formula, space group, functional, density-of-states mass of the electrons in HSE06 [mₑ]
BeSi4O9, Cc, "HSE06 with spin-orbit coupling where it matters, at 300 K", 0.54